Calculated properties

* Al<sub>4</sub>TaSc (space group F-43m): PET-OMat-S (machine-learned potential) (remark: without LO-TO splitting) top optical phonon 518 cm-1
* KCO2H (space group Cmcm): r2SCAN meta-GGA (remark: without LO-TO splitting) top optical phonon 2932 cm-1
* stannite ZnCu<sub>2</sub>GeS<sub>4</sub>, -1.5% isotropic strain within the (001) plane: HSE06 hybrid DFT (remark: without LO-TO splitting) top optical phonon 396 cm-1
* VCu<sub>3</sub>S<sub>2</sub>Te<sub>2</sub> (space group Cmm2): PET-MAD-S 1.6 (machine-learned potential) (remark: without LO-TO splitting) top optical phonon 412 cm-1
* HgNa<sub>2</sub>SiSe<sub>4</sub> (space group I-42m): PET-OMat-S (machine-learned potential) (remark: without LO-TO splitting) top optical phonon 383 cm-1
* Sc<sub>2</sub>Te (space group I4/mmm), +3% isotropic strain within the (001) plane: r2SCAN meta-GGA (remark: without LO-TO splitting) top optical phonon 265 cm-1
* Al3NP2 (space group Imm2): PET-OMAD-S (machine-learned potential) (remark: without LO-TO splitting) top optical phonon 649 cm-1
* Cu<sub>2</sub>TeI<sub>6</sub> (space group R-3): HSE06+D3 (remark: without LO-TO splitting) top optical phonon 171 cm-1
* PbIn<sub>2</sub>GeTe<sub>2</sub> (space group Cm), +2% isotropic strain within the (001) plane: rVV10 (remark: without LO-TO splitting) top optical phonon 199 cm-1
* GaInV<sub>4</sub>C<sub>2</sub> (space group P-6m2): MACE-MPA-0 (machine-learned potential) (remark: without LO-TO splitting) top optical phonon 547 cm-1
* Pt<sub>10</sub>TaHf (space group C2/m), -2% isotropic strain within the (001) plane: r2SCAN meta-GGA (remark: without LO-TO splitting) top optical phonon 192 cm-1
* AlInMg<sub>6</sub> (space group Amm2): DFT (PBEsol) (remark: without LO-TO splitting) top optical phonon 261 cm-1
* K<sub>2</sub>CsCl<sub>3</sub> (space group P-3m1), cell parameters taken from CsK<sub>2</sub>Br<sub>3</sub>: DFT (PBEsol) (remark: without LO-TO splitting) top optical phonon 148 cm-1
* D022 Al<sub>3</sub>Nb (space group I4/mmm), -0.8% isotropic strain within the (110) plane: MACE-MPA-0 (machine-learned potential) (remark: without LO-TO splitting) top optical phonon 383 cm-1
* NiRu<sub>5</sub> (space group P4/mmm), cell parameters taken from Fe<sub>5</sub>Ni: HSE06 hybrid DFT (remark: without LO-TO splitting) top optical phonon 254 cm-1
* TaNi2Cu (space group I-4m2): DFT (PBEsol) (remark: without LO-TO splitting) top optical phonon 240 cm-1
* MoWTaHf (space group Pmmm), cell parameters taken from TiTaWMo: DFT (PBEsol) (remark: without LO-TO splitting) top optical phonon 235 cm-1
* AuBr<sub>3</sub> (space group P-1), at 4.5 GPa: rVV10 (remark: without LO-TO splitting) top optical phonon 234 cm-1
* AgKF<sub>2</sub> (space group P6<sub>3</sub>/mmc), -3% isotropic strain within the (11-20) plane: r2SCAN meta-GGA (remark: without LO-TO splitting) top optical phonon 358 cm-1
* Hg<sub>2</sub>SSe (space group I-42d): r2SCAN meta-GGA (remark: without LO-TO splitting) top optical phonon 259 cm-1
* In<sub>2</sub>Ni<sub>2</sub>Sb (space group P-3m1): DFT (PBEsol) (remark: without LO-TO splitting) top optical phonon 185 cm-1
* HgMn<sub>2</sub>MgTe<sub>4</sub> (space group Pm): PET-OMat-S (machine-learned potential) (remark: not the ground state; without LO-TO splitting) top optical phonon 243 cm-1
* GaAl<sub>2</sub>InAsP<sub>3</sub> (space group Pm): DFT (PBEsol) (remark: without LO-TO splitting) top optical phonon 423 cm-1
* KCO<sub>3</sub> (space group R-3c): SevenNet-0 (machine-learned potential) (remark: without LO-TO splitting) top optical phonon 1364 cm-1